Calculated properties

We ran transition-state theory on r²SCAN+rVV10 on the reaction Si-N + HBr → Si-Br + H-N of one molecule with one Si-N bond in amorphous SiOCN with 11% H (modelled as Si40O40N18C10H14) (at one 1.73 Å bond picked as typical, with the attacked Si bonded to 3 O and 1 N, and the leaving N to 3 Si at angles of 115° and 122° to the bond) (remark: not checked against measurements; the glass is a bond-switching model; may be several orders of magnitude too high; the highest of 2 saddles; no tunnelling or back reaction) and found that its log₁₀ k (k in s⁻¹, from the reactant complex, 25 °C) is -27.3 and its log₁₀ k_eff (effective rate per bond in s⁻¹, equilibrium with 1 bar gas, 25 °C) is -27.6. We ran rev-vdW-DF2 with HSE06 band edges on interstitial Cr in InAlP2 (P-4m2) (with the pure elements as reservoirs) (remark: a lower state may be missing; not checked against measurements) and found that its defect formation energy with EF halfway between the VBM and CBM is 1.95 eV and its stable charge state q at midgap EF is 1 e. We ran PBEsol on rescaled r²SCAN geometries on a freestanding [110]-oriented nanowire, 0.93 nm in diameter, of AlTi (P4/mmm, #123) (Miller indices of the 4-atom cell, 12 atoms per periodic unit, composition Al₆Ti₆) (remark: not checked against measurements) and found that its energy ΔE above the bulk crystalline phase (T = 0 K) is 0.939 eV atom⁻¹ and its excess energy normalized by the nominal surface area at 0 K is 2.21 J m-2. We ran ωB97X-D3(BJ) on the gas-phase ligand exchange Hf(N(CH3)2)4 + Zn(C2H5)2 → Hf(N(CH3)2)3(C2H5) + Zn(N(CH3)2)(C2H5) and found that its r_Hf–C (new bond in product 1) is 2.26 Å, its BO_Mayer(Hf–C) of the new bond in product 1 is 0.99, its Hirshfeld charge of Hf in the first product is 0.68 e, its Zn–N internuclear separation for the new bond in the second-listed product is 1.82 Å, its Mayer bond order of the new Zn-N bond in the second product is 0.98 and its q(Zn) (Hirshfeld, second product) is 0.50 e. We ran HSE06+D3(BJ) on S replacing O near the interface of amorphous HfO₂ on a single MoS₂ layer (d = 1.2 Å from interface 1 into a-HfO₂, local coordination 3 × Hf) (remark: one site in one model; a metastable level; includes a wider rearrangement of the stack; not converged with the cell's size; this method missed its lab check; includes rebonding) and found that its configuration-coordinate difference ΔQ between the +4 and +3 charge states is 25.5 amu^½ Å. When scandium replacing indium (Sc_In) in wurtzite InN (using elemental reference phases for the atomic chemical potentials) is calculated with DFT-HSE06 (remark: an unsure finite-size correction; a hybrid suits this metal reservoir poorly; not checked against measurements), the defect formation energy with EF halfway between the VBM and CBM is -3.68 eV, the stable charge state q at midgap EF is 0.00 e and the formation energy E_f of the defect with charge 0 for a Fermi level at the top of the valence band is -3.68 eV. When dissociation of adsorbed RuF into adsorbed Ru and adsorbed F on Al/Ru-terminated RuAl(110) is calculated with harmonic transition-state theory on r²SCAN+rVV10//rev-vdW-DF2 (remark: the same calculation in rev-vdW-DF2 missed its lab check on barriers; the saddle has no imaginary mode on a rigid slab; the slab's lower magnetic state isn't used), the log₁₀ of the forward rate constant kf (s⁻¹) at 200 °C is 8.0, the log₁₀ of the forward rate constant kf (s⁻¹) at 300 °C is 8.8, the log₁₀ of the forward rate constant kf (s⁻¹) at 400 °C is 9.3 and the log10 of the backward rate constant in site⁻¹ s⁻¹ at 300 °C and unit coverages is 11.2. We ran LC-ωPBE-D3(BJ)/SMD//B3LYP-D4 on aqueous Si-Cl scission on post-halogen-etch Si (Si(SiH₃)₃-Cl cluster) with F⁻ as the attacking species (associative attack at 1 molar etchant, with 3 more water molecules included explicitly) (remark: this method missed its lab check; the change with temperature is unreliable; rough, as its top isn't a saddle) and found that its lg(k/s⁻¹) per bond from Eyring theory at 80 °C and c(etchant) = 1 mol/L is 6.3. When the fourth transition state in the aqueous cleavage of the Si-O bond of SiF3-OAl(OH)2(H2O) (a cluster model of a silicate of Al) by HF2⁻ (3 further explicit waters, etchant at 1 mol/L, associative path; at this point: Si-O breaks) is calculated with B3LYP-D4/C-PCM, the Si–O_LG distance (LG: leaving group) is 3.066 Å and the abs(ν_imag) is 70 cm⁻¹. When gaseous Ru(EtCp)Me (name: (ethylcyclopentadienyl)(methyl)ruthenium) is calculated with G0W0@ωB97X-D3(BJ)//ωB97X-D3(BJ) (remark: not checked against measurements), the ionisation energy of occupied level 1, counted from the highest, degenerate levels grouped is 7.1 eV, the ionisation energy of occupied level 2, counted from the highest, degenerate levels grouped is 7.5 eV, the ionisation energy of occupied level 3, counted from the highest, degenerate levels grouped is 8.7 eV, the ionisation energy of occupied level 4, counted from the highest, degenerate levels grouped is 9.9 eV, the ionisation energy of occupied level 5, counted from the highest, degenerate levels grouped is 10.1 eV and the ionisation energy of occupied level 6, counted from the highest, degenerate levels grouped is 12.3 eV. We ran rev-vdW-DF2//r²SCAN+rVV10 on the reaction O-H* + Cr(acac)3 → O-Cr(acac)2* + Hacac (first ligand exchange) on α-cristobalite SiO₂(101) with 4.9 single Si-OH groups per nm² (cell cross-section 1.63 nm² parallel to the surface) (remark: r2SCAN+rVV10 missed its lab check on barriers; the path ends above the lowest product, and the step's own rise may be far lower; the saddle may be that of another motion) and found that its overall barrier height, largest energy difference between any state and a later, higher one, counting desorption is 1.43 eV. We ran PBE0-D3(BJ)/SMD//B3LYP-D4 with no outer waters on the aqueous conversion of [Cu(C5H7O2)2]⁻ (distorted trigonal planar, singlet, ligand bound by 1 C and 2 carbonyl O) to [Cu(C5H7O2)2(H2O)]⁻ (seesaw, singlet, ligand bound by 3 carbonyl O) (balanced by liquid water; ligand, in any protonation state: acetylacetonate) (remark: not checked against measurements) and found that its standard free energy change ΔG° at 25 °C is 34.1 kJ/mol. When C on O's site next to Ga on Zr's site in monoclinic ZrO2 (P21/c) (charge +3, at a 3-fold site of O, C1 symmetry, local vibrational mode: the highest of 3, an asymmetric O-C-O stretch) is calculated with RPBE at r²SCAN's lattice (remark: its lab check passed, but had no case like this), the harmonic vibrational frequency is 1428 cm⁻¹. When nickel replacing titanium (Ni_Ti) in antiferrodistortive TiSrO₃ (charge state -1, total spin 1/2, approximate point group C1) is calculated with DFT-HSE06 (remark: some of the distortion may be the host's own), the total spin-up minus spin-down population of the Ni atoms is 0.94 electrons, the total spin-up minus spin-down population of the O atoms is 0.02 electrons, the total spin-up minus spin-down population of the Sr atoms is 0.00 electrons and the total spin-up minus spin-down population of the Ti atoms is 0.04 electrons. When Ca+Sn co-substituted rocksalt AlN (cation-site fractions: 16.7% Ca, 16.7% Sn) (σ = 0, single SQS configuration, Al₃₂Ca₈Sn₈N₄₈) is calculated with DFT-PBEsol (remark: the same calculation in r2SCAN+rVV10 missed its lab check), the relative energy with respect to the wurtzite phase is 256.7 meV per formula unit. When MoO₂I* → MoOI* + O* on Mo(110) precovered with 6.2 O/nm² (1.12 nm² of surface per periodic cell) is calculated with r²SCAN+rVV10//rev-vdW-DF2 (remark: the same calculation in rev-vdW-DF2 missed its lab check on clean surfaces' barriers; the layer rearranges into a higher form than its reference, and a lower one may exist), the ETS − EIS, with the adsorbed reactant as initial state is 0.51 eV.